DFT results

Y6Ni2N (P21/c); r²SCAN; volume 23.1 Å³ per atom
GaCu4Th2Si3 (P-4m2); r²SCAN; volume 16.8 Å³ per atom